Simulation summary

Au$_2$GeS$_3$ (space group Cmc2$_1$) was studied in r2SCAN and r2SCAN+rVV10, where its static k value equals 8.

Within r2SCAN and r2SCAN+rVV10, Br$_5$Cs$_3$Zn (space group I4/mcm) is found to have a static k value of 6.

Within r2SCAN, cesium zirconate (Cs$_2$ZrO$_3$) (space group Cmcm) is found to have a static k value of 14.

CaMnGe (space group P4/nmm) was studied in r2SCAN+U and HSE06, where its static k value equals 22.

Ag$_2$LaO$_4$ (space group C2/c) was studied in r2SCAN and HSE06, where its static k value equals 15.

CaHfO$_6$Te (space group P$\bar{3}$1c) was studied in r2SCAN, where its static k value equals 11.

Within r2SCAN, Cu$_3$S$_2$Te$_2$V (space group Cmm2) is found to have a static k value of 9.

CsNaTiF6 (space group Pbcm) was studied in r2SCAN, where its static k value equals 8.

Within r2SCAN, ordered Ga$_{0.5}$Al$_{0.5}$P (space group P$\bar{4}$m2) is found to have a static k value of 10.

Within r2SCAN, BeCN$_2$ (space group I$\bar{4}$m2) is found to have a static k value of 6.

tribarium silicate (Ba$_3$SiO$_5$) (space group P$\bar{4}$3m) was studied in r2SCAN, where its static k value equals 15.

Ba5SnTe6 (space group C2/m) was studied in r2SCAN and r2SCAN+rVV10, where its static k value equals 28.

dysprosium oxytelluride (Dy$_2$O$_2$Te) (space group I4/mmm) was studied in r2SCAN, where its static k value equals 22.

CH3CoNa3O7P2 (space group P2_1/m) was studied in r2SCAN+rVV10 and HSE06, where its static k value equals 5.

Bi$_2$GaNiO$_6$ (space group R3) was studied in r2SCAN+U and HSE06, where its static k value equals 30.

rubidium hexatitanate (Rb$_2$Ti$_6$O$_{13}$) (space group C2/m) was studied in r2SCAN, where its static k value equals 36.

Within r2SCAN and r2SCAN+rVV10, F$_8$Ge$_3$ (space group P2$_1$/c) is found to have a static k value of 19.

Within r2SCAN, cadmium metaarsenate (CdAs$_2$O$_6$) (space group P$\bar{3}$1m) is found to have a static k value of 10.

Within PBEsol, GdInO3 (space group P63cm) is found to have a static k value of 14.

O$_4$TaTi (space group P2$_1$/c) was studied in r2SCAN+U and HSE06, where its static k value equals 64.

Ga$_2$O$_7$SiSr$_2$ (space group P2$_1$) was studied in r2SCAN, where its static k value equals 9.

Al$_2$Se$_4$Sr (space group Cccm) was studied in r2SCAN and r2SCAN+rVV10, where its static k value equals 9.

Cu$_3$O$_{12}$Sn$_4$Sr (space group Im$\bar{3}$) was studied in r2SCAN and HSE06, where its static k value equals 12.

ClErH$_2$O$_2$ (space group P2$_1$/m) was studied in r2SCAN and r2SCAN+rVV10, where its static k value equals 9.

Within r2SCAN and r2SCAN+rVV10, ordered BaTe$_{0.25}$Se$_{0.75}$ (space group Pmmm) is found to have a static k value of 12.

CsCuS4 (space group P212121) was studied in r2SCAN and r2SCAN+rVV10, where its static k value equals 7.

BaZnB2O5 (space group C2) was studied in r2SCAN, where its static k value equals 8.

F$_2$H$_3$K$_3$O$_8$S$_2$ (space group C2) was studied in r2SCAN, where its static k value equals 6.

Within r2SCAN and HSE06, NiPt(CN)6 (space group Fm-3m) is found to have a static k value of 3.

GeSr$_4$Te$_5$ (space group I4) was studied in r2SCAN and r2SCAN+rVV10, where its static k value equals 32.

Within r2SCAN, AgPt$_2$Se$_3$ (space group P$\bar{3}$m1) is found to have a static k value of 29.

Within r2SCAN+U and HSE06, LiV2O5 (space group Pmn21) is found to have a static k value of 12.